Calculated properties

LAK on r2SCAN geometries gives an O atom (bonded to 2 Ga and 2 Zn; to 2 Ga and 1 Zn without the defect; 3.32 Å from the defect) at interstitial H (charge -1; as H on metal; nearest metals Zn at 1.6 Å, Ga at 2.0 Å, Zn at 3.0 Å, Zn at 3.1 Å and In at 3.2 Å) in amorphous InGaZnO4 of low density (5.53 g/cm³) (remark: such values missed their lab check; a learned potential made the glass; usually not the lowest form at this charge) a quadrupole coupling C_Q of ¹⁷O of 4.00 MHz.